First-principles data

## ZnHfN2 (space group P3m1), germanium incorporated on the nitrogen sublattice (Ge_N) (6-fold site), 1 in 18
r²SCAN results
remark: doubtful
substitutional energy: 4.59 eV